| Crystal | Symmetry | Case | Theory | Remark | Result | experimental value |
|---|---|---|---|---|---|---|
| InBNSb | P3m1 | +1.2% biaxial strain in the (0001) plane | GGA-PBEsol | - | mean atomic volume 17 Å^3/atom | - |
| cubic K2TaNbO6 | Fm-3m | P = 5 GPa | GGA-PBEsol | - | mean atomic volume 12 Å^3/atom | - |
| hexagonal titanium disulphide | P63mc | - | LAK | - | computed smallest direct gap 0.755 eV | - |
| cobalt pentlandite (Co9S8) | - | (110) plane strained biaxially by +1.5% | MACE-MPA-0 (machine-learned potential) | - | energy difference ΔE with respect to the unstrained lattice 4.293 meV per atom; mean in-plane stress σ∥ (positive = tensile) 3.249 GPa | - |
| Zr2SSe2Te | - | two-dimensional structure, in-plane εxx = εyy = +1% | WC | doubtful | DOS near EF (about ±0.2 eV) 0.099 states/eV per atom | - |
| tetragonal YScV2Si4S4 | I4mm | (001) plane strained biaxially by +1.6% | PET-MAD-S 1.6 (machine-learned potential) | - | energy difference ΔE with respect to the unstrained lattice 6.338 meV per atom; mean in-plane stress σ∥ (positive = tensile) 3.852 GPa | - |
| monoclinic GeSiN2O | Cm | (100) plane strained biaxially by -0.75% | GGA-PBEsol | - | low-frequency dielectric constant 7 | - |
| CuAl3 | C2/m | +1.2% uniaxial strain along [100] | LDA | - | DOS near EF (about ±0.2 eV) 0.352 states/eV per atom | - |
| trigonal Mg2AsI | P3m1 | - | PW91 | - | CBM effective mass 0.12 mₑ | - |
| PX-phase lead(II) titanate | - | - | r²SCAN | doubtful: it includes the strain energy of another functional's geometry | heat of formation -2.5 eV atom⁻¹ | PbTiO3 (distorted CaTiO3 type, P4mm): formation enthalpy = -286.5 kcal/mol (298 K) |
| triclinic MgP2Cr2O10 | P1 | cell parameters taken from MgP2Mo2O10 | GGA-PBE | - | avg. NN distance rNN 1.653 Å; mean Cr-site bond distance (CN = 6) 1.995 Å | - |
| monoclinic Mg5Cd2O7 | C2/m | (001) plane strained biaxially by -1% | HSE | - | computed band gap 3.2 eV | - |
| orthorhombic MnCdO4 | Imma | P = 9 GPa | GGA-PBEsol | - | magnetization M 0.5 Bohr magnetons per atom | - |
| rhombohedral ordered Sc0.5In0.5N | R-3m | [0001] axis strained uniaxially by +1.5% | GW (G₀W₀@PBE) | - | computed smallest direct gap 2.886 eV | - |
| monoclinic Hf2NbGeO8 | C2/m | - | GGA-PBE | doubtful | DOS near EF (about ±0.4 eV) 0.185 states/eV per atom | - |
| In3Al2GaSe4Te2 | - | two-dimensional structure, uniaxial strain εxx = +3%, x ∥ shortest lattice vector | GLLB-SC | - | CBM effective mass 0.26 mₑ | - |